| formula | case | method | remark | result |
|---|---|---|---|---|
| Σ89 (13 3 0)[001] symmetric tilt grain boundary in bcc W | - | PBEsol + SOC + Landauer transport | the same calculation in r2SCAN missed its lab check | specific resistance (resistance × area) 1.16 fΩ m²; 1 − T̄ (T̄ = mean electron transmission probability) 48.4 %; areal Landauer conductance 0.4184 ×10¹⁵ S/m² |
| the Li-rich antiphase boundary on (1 0 1) with displacement vector 1/2[1 -1 0] in L12 Al3Li | - | LAK + Landauer transport | the same calculation in r2SCAN missed its lab check on pure metals' clean boundaries | specific resistance (resistance × area) 0.447 fΩ m²; 1 − T̄ (T̄ = mean electron transmission probability) 28.9 %; areal Landauer conductance 0.6452 ×10¹⁵ S/m² |
| the Σ3 (112)[1-10] symmetric tilt grain boundary in rock-salt TiC | - | PBEsol + Landauer transport | the same calculation in r2SCAN missed its lab check on pure metals' clean boundaries | specific resistance (resistance × area) 24.5 fΩ m²; 1 − T̄ (T̄ = mean electron transmission probability) 88.8 %; areal Landauer conductance 0.03632 ×10¹⁵ S/m² |
| CSL Σ=3 asymmetric tilt boundary in fcc Au, with (771) of one grain facing (113) of the other and a common [1-10] tilt axis | - | LAK + Landauer transport | the same calculation in r2SCAN missed its lab check | specific resistance (resistance × area) 0.119 fΩ m²; electron reflection coefficient R (mean), (771) side incidence 10.9 %; electron reflection coefficient R (mean), (113) side incidence 8.28 %; areal Landauer conductance 0.8046 ×10¹⁵ S/m² |
| the Si-rich antiphase boundary on (0 0 1) with displacement vector 1/3[0 0 -1] in C11b WSi2 | - | LAK + Landauer transport | the same calculation in r2SCAN missed its lab check on pure metals' clean boundaries; sensitive to the cell, as the crystal has few channels | specific resistance (resistance × area) 3.49 fΩ m²; 1 − T̄ (T̄ = mean electron transmission probability) 30.6 %; areal Landauer conductance 0.08777 ×10¹⁵ S/m² |
| the bcc W(110) / 6 atomic planes of rock-salt TiN(001) / bcc W(110) junction | listed from the bottom up, matched at 15:12:15 surface cells, strained by up to 2.2%, each crystal's close-packed rows turned from the last one's by 8° then 8° | r²SCAN + Landauer transport | this method missed its lab check on sharp joins of pure metals; an idealized interface | specific resistance (resistance × area) 3.21 fΩ m²; 1 − T̄ (T̄ = mean electron transmission probability) 72.0 %; areal Landauer conductance 0.2239 ×10¹⁵ S/m² |
| asymmetric 50.1° grain boundary (2 -3 0)/(-2 8 -7) (Σ39) in fcc Rh | - | LAK + Landauer transport | the same calculation in r2SCAN missed its lab check; a form of nearly equal energy has another resistance | specific resistance (resistance × area) 0.426 fΩ m²; electron reflection coefficient R (mean), (2 -3 0) side incidence 50.3 %; electron reflection coefficient R (mean), (-2 8 -7) side incidence 49.4 %; areal Landauer conductance 1.171 ×10¹⁵ S/m² |
| the Σ11 (113)[1-10] symmetric tilt grain boundary in rock-salt TaC | - | PBEsol + SOC + Landauer transport | the same calculation in r2SCAN missed its lab check on pure metals' clean boundaries | specific resistance (resistance × area) 0.922 fΩ m²; 1 − T̄ (T̄ = mean electron transmission probability) 49.5 %; areal Landauer conductance 0.5366 ×10¹⁵ S/m² |
| CsCl-type RuAl(110) / about 10 Å of melt-quenched Ta2N / CsCl-type RuAl(110) junction | mean of 3 small samples, listed from the bottom up, close-packed rows parallel | r²SCAN + Landauer transport | this method missed its lab check on sharp joins of pure metals; a learned potential made the glass; the film has at least partly crystallized; it has moments that may be an artifact | specific resistance (resistance × area) 4.16 fΩ m² |
| the Σ5 (310)[001] symmetric tilt grain boundary in bcc Ta | - | PBEsol + Landauer transport | the same calculation in r2SCAN missed its lab check | specific resistance (resistance × area) 1.22 fΩ m²; 1 − T̄ (T̄ = mean electron transmission probability) 68.8 %; areal Landauer conductance 0.5640 ×10¹⁵ S/m² |
| Ir(111) (fcc)/IrAl(110) (CsCl-type) contact | lowest layer listed first, 15 and 8 surface cells matched, strain within 1.9%, close-packed rows parallel | PBEsol + Landauer transport | the same calculation in r2SCAN missed its lab check on sharp joins of pure metals; an idealized interface | specific resistance (resistance × area) 4.14 fΩ m²; 1 − T̄ for electrons incident from the lower Ir (T̄ = mean transmission probability) 91.0 %; R̄ for electrons incident from the upper IrAl 49.3 %; areal Landauer conductance 0.1695 ×10¹⁵ S/m² |
| fcc rhodium(111) electrodes sandwiching roughly 10 Å of melt-quenched TaN | lowest-energy structure out of 3 small models, stacking bottom to top, close-packed rows parallel, leads twin-related to each other | PBEsol + Landauer transport | the same calculation in r2SCAN missed its lab check on sharp joins of pure metals; a learned potential made the glass; the film is partly ordered | specific resistance (resistance × area) 5.19 fΩ m²; 1 − T̄ (T̄ = mean electron transmission probability) 91.9 %; areal Landauer conductance 0.1772 ×10¹⁵ S/m² |
| the Σ11 (113)[1-10] symmetric tilt grain boundary in CsCl-type RhAl | - | PBEsol + Landauer transport | the same calculation in r2SCAN missed its lab check on pure metals' clean boundaries | specific resistance (resistance × area) 2.18 fΩ m²; 1 − T̄ (T̄ = mean electron transmission probability) 49.5 %; areal Landauer conductance 0.2275 ×10¹⁵ S/m² |
| (40-43) twin boundary in WC-type WC | - | r²SCAN + Landauer transport | this method missed its lab check on pure metals' clean boundaries | specific resistance (resistance × area) 5.25 fΩ m²; 1 − T̄ (T̄ = mean electron transmission probability) 59.0 %; areal Landauer conductance 0.1123 ×10¹⁵ S/m² |
| Cl at 7.9 atoms per nm² sandwiched by CsCl-type RuAl(110) on either side | stacking from bottom to top, close-packed rows parallel | r²SCAN + Landauer transport | this method missed its lab check on sharp joins of pure metals; an idealized interface; it has moments that may be an artifact | specific resistance (resistance × area) 3.86 fΩ m²; 1 − T̄ (T̄ = mean electron transmission probability) 84.0 %; areal Landauer conductance 0.2174 ×10¹⁵ S/m² |
| Σ3 (55-1)/(117)[1-10] asymmetric tilt grain boundary in rock-salt TiN | - | LAK + Landauer transport | the same calculation in r2SCAN missed its lab check on pure metals' clean boundaries; a lower structure may exist | specific resistance (resistance × area) 1.63 fΩ m²; electron reflection coefficient R (mean), (55-1) side incidence 68.0 %; electron reflection coefficient R (mean), (117) side incidence 65.0 %; areal Landauer conductance 0.4072 ×10¹⁵ S/m² |
| (-1 0 1)//(0 0 -1) asymmetric boundary (47°) in MnP-structured NiSi | - | LAK + Landauer transport | the same calculation in r2SCAN missed its lab check on pure metals' clean boundaries; may depend on the cell's size; may not be converged | specific resistance (resistance × area) 2.41 fΩ m²; electron reflection coefficient R (mean), (-1 0 1) side incidence 61.6 %; electron reflection coefficient R (mean), (0 0 -1) side incidence 53.7 %; areal Landauer conductance 0.2395 ×10¹⁵ S/m² |
| fcc rhodium(111) electrodes sandwiching roughly 5 Å of melt-quenched TiN | lowest-energy of 3 small samples, listed bottom to top, close-packed rows parallel, both leads aligned | r²SCAN + Landauer transport | this method missed its lab check on sharp joins of pure metals; a learned potential made the glass; the film has reacted with the leads | specific resistance (resistance × area) 3.27 fΩ m²; 1 − T̄ (T̄ = mean electron transmission probability) 87.9 %; areal Landauer conductance 0.2687 ×10¹⁵ S/m² |
| bcc Mo(110) / Mo-terminated A15 Mo3Al(001) junction | lowest layer listed first, 14 and 4 surface cells matched, strain within 2.3%, close-packed rows parallel | PBEsol + Landauer transport | the same calculation in r2SCAN missed its lab check on sharp joins of pure metals; an idealized interface; may not be converged; a lower structure may exist | specific resistance (resistance × area) 1.97 fΩ m²; 1 − T̄ for electrons incident from the lower Mo (T̄ = mean transmission probability) 74.7 %; R̄ for electrons incident from the upper Mo3Al 46.0 %; areal Landauer conductance 0.3066 ×10¹⁵ S/m² |
| the asymmetric 43.1° grain boundary (3 -15 5)/(13 -9 3) (Σ37) in fcc Ir | - | LAK + Landauer transport | the same calculation in r2SCAN missed its lab check; a form of nearly equal energy has another resistance | specific resistance (resistance × area) 0.734 fΩ m²; electron reflection coefficient R (mean), (3 -15 5) side incidence 59.8 %; electron reflection coefficient R (mean), (13 -9 3) side incidence 59.4 %; areal Landauer conductance 0.8110 ×10¹⁵ S/m² |
| the fcc Rh(111) / Pd3Si-terminated Fe2P-type Pd2Si(0001) junction | listed from the bottom up, matched at 16:3 surface cells, strained by up to 2.1%, each crystal's close-packed rows turned from the last one's by 21° | PBEsol + Landauer transport | the same calculation in r2SCAN missed its lab check on sharp joins of pure metals; an idealized interface; may not be converged; a lower structure may exist | specific resistance (resistance × area) 2.60 fΩ m²; 1 − T̄ for electrons incident from the lower Rh (T̄ = mean transmission probability) 88.0 %; R̄ for electrons incident from the upper Pd2Si 45.7 %; areal Landauer conductance 0.2575 ×10¹⁵ S/m² |
| Si-terminated fluorite CoSi2(111) / 4 atomic planes of bcc Ta(110) / Si-terminated fluorite CoSi2(111) junction | layers given from bottom to top, coincidence supercell of 5:8:5 surface cells, strain ≤ 1%, close-packed directions rotated by 25° then 25° from one crystal to the next, both leads in the same orientation | PBEsol + Landauer transport | the same calculation in r2SCAN missed its lab check on sharp joins of pure metals; an idealized interface | specific resistance (resistance × area) 2.44 fΩ m²; 1 − T̄ (T̄ = mean electron transmission probability) 67.1 %; areal Landauer conductance 0.2749 ×10¹⁵ S/m² |
| D022 Al3Nb(112) / 4 atomic planes of hcp Ru(0001) / D022 Al3Nb(112) junction | layers given from bottom to top, coincidence supercell of 3:13:3 surface cells, strain ≤ 2.7%, close-packed directions rotated by 19° then 19° from one crystal to the next, both leads in the same orientation | LAK + Landauer transport | the same calculation in r2SCAN missed its lab check on sharp joins of pure metals; an idealized interface; sensitive to the cell, as the crystal has few channels | specific resistance (resistance × area) 11.5 fΩ m²; 1 − T̄ (T̄ = mean electron transmission probability) 51.4 %; areal Landauer conductance 0.04485 ×10¹⁵ S/m² |
| O at 7.9 atoms per nm² sandwiched by CsCl-type IrAl(110) on either side | stacking from bottom to top, close-packed rows parallel | LAK + Landauer transport | the same calculation in r2SCAN missed its lab check on sharp joins of pure metals; an idealized interface; a lower structure may exist | specific resistance (resistance × area) 12.7 fΩ m²; 1 − T̄ (T̄ = mean electron transmission probability) 78.2 %; areal Landauer conductance 0.06160 ×10¹⁵ S/m² |